First-principles data

At the MS-B86bl level, CaGe2PdRh [I-4m2] shows an E_f of -0.77 eV/atom.

At the r²SCAN+D3(BJ) level, Ag2Na4O3Rb2S [Pm] (remark: doubtful: it includes the strain energy of another functional's geometry) shows an E_f of -1.09 eV/atom.

According to DFT (PBEsol), ZnCd3P8 [P1] has an E_f of -0.14 eV/atom.

According to PET-MAD-S 1.6 (machine-learned potential), GePdTi [P-62m] has an E_f of -0.71 eV/atom.

At the r²SCAN+rVV10 level, CoGe4Hf2TiV4 [Amm2] shows an E_f of -0.43 eV/atom.

At the DFT (r2SCAN) level, CN3NbTi3 [R3m] shows an E_f of -1.59 eV/atom.

At the hybrid DFT (HSE06) level, InLi2Ru [F-43m] shows an E_f of -0.02 eV/atom.

According to PET-OMAD-S (machine-learned potential), Ba2PtSi [R3m] has an E_f of -0.72 eV/atom.

At the DFT (r2SCAN) level, Be3HgS2Te2 [P3m1] shows an E_f of -0.55 eV/atom.

According to DFT (LDA), ordered LuIn0.5Ga0.5N2 [Amm2] has an E_f of -1.03 eV/atom.

At the DFT (r2SCAN) level, InLi2O4Rh [P2/m] shows an E_f of -1.66 eV/atom.

According to rSCAN, NaYSeTe [R3m] (remark: doubtful: it includes the strain energy of another functional's geometry) has an E_f of -1.77 eV/atom.

According to MS0, ordered FrRb3Te0.5Se1.5 [Fmm2] has an E_f of -1.14 eV/atom.

At the DFT (r2SCAN) level, CdLaMg2P3 [P63/mmc] shows an E_f of -0.95 eV/atom.

According to MACE-MPA-0 (machine-learned potential), CSi2Sn5 [Cmm2] (remark: doubtful: it relaxed to a cell whose proportions differ from the given one's by over 8%) has an E_f of 0.31 eV/atom.

At the hybrid DFT (HSE06) level, Al3AuPd2 [P4/mmm] shows an E_f of -0.81 eV/atom.

According to WC, HfN6WZr4 [P3m1] (remark: doubtful: it includes the strain energy of another functional's geometry) has an E_f of -1.79 eV/atom.

At the SCAN level, ordered CaS0.8Se0.2 [I4/mmm] (remark: doubtful: it includes the strain energy of another functional's geometry) shows an E_f of -2.42 eV/atom.

According to DFT (LDA), Al4As2BiN [I-4] has an E_f of -0.46 eV/atom.

According to r²SCAN+rVV10, Sn2Bi2STe4 [P-3m1] has an E_f of -0.31 eV/atom.

At the DFT (PBEsol) level, D03 AlCu3 shows an E_f of -0.18 eV/atom. Measurements on AlCu3 (phase not stated) find a formation enthalpy of -16.8 kcal/mol (298 K).

At the optB86b-vdW level, Ba2YZrO6 [C2/m] (remark: doubtful: it includes the strain energy of another functional's geometry) shows an E_f of -3.31 eV/atom.

At the SevenNet-l3i5 (machine-learned potential) level, ordered K2NaAs0.5Sb0.5 [P-6m2] shows an E_f of -0.43 eV/atom.

At the DFT (LDA) level, Ge3SeTe2 [P3m1] shows an E_f of -0.12 eV/atom.

According to r²SCAN+D4, InSbSeTe2 [C2/m] has an E_f of -0.35 eV/atom.

At the SevenNet-l3i5 (machine-learned potential) level, CsIrSe2 [P-3m1] shows an E_f of -0.54 eV/atom.

At the revTPSS level, IrPtCu2 [P4mm] shows an E_f of 0.05 eV/atom.

At the TM level, Al3InSb5Sc [Imm2] (remark: doubtful: it includes the strain energy of another functional's geometry) shows an E_f of -0.07 eV/atom.

At the optB88-vdW level, At3CsKRb [C2/m] shows an E_f of -1.62 eV/atom.

At the DFT (PBEsol) level, ReVZr2 [R-3m] shows an E_f of -0.06 eV/atom.

At the hybrid DFT (HSE06) level, Ga2MgSr [Fm-3m] shows an E_f of -0.26 eV/atom.

At the AM05 level, AlAsPSb [R3m] (remark: doubtful: it includes the strain energy of another functional's geometry) shows an E_f of 0.02 eV/atom.